Calculated properties

DFT (r2SCAN) run on CoPt2Cu(0001) surface (space group R-3m) finished: surface energy = 1.49 J/m2
DFT (r2SCAN) run on Li15Hf8N16 (space group P3m1), (0001) surface finished: surface energy = 0.52 J/m2